O-site H in TiN(111)/o-phase Hf0.5Zr0.5O2/TiN(111), distance to the outermost electrode plane 0.9 Å, interface 1, neighbours: 3 Ti, 1 Zr, sheet density 6.3×10¹³ cm⁻² by LAK (remark: one site in one model; the oxide holds a little charge at the Fermi level; only its sign was checked against measurements) => electron injection barrier shift (positive = EWF increase) 0.03 eV
H on O's site in a stack of monoclinic HfO2(010) between TiN(001) electrodes, 1.8 Å from the electrode's outer plane at interface 1, at a site bonded to 3 Hf + 1 Ti, 9.4×10¹³ per cm² by hybrid DFT (HSE06) (remark: one site in one model; only its sign was checked against measurements) => electron injection barrier shift (positive = EWF increase) -0.27 eV
interstitial O in a heterostructure of monoclinic ZrO2(010) between TiN(001) electrodes carrying 5.5 extra O per square nanometre, at a distance of 4.3 Å from the surface atomic plane of the electrode at interface 1, within monoclinic ZrO2, areal concentration 9.2×10¹³ cm⁻² by DFT (r2SCAN) (remark: one site in one model; the defect moves or rebonds away from this site; includes a wider rearrangement of the stack; only its sign was checked against measurements) => electron injection barrier shift (positive = EWF increase) 0.14 eV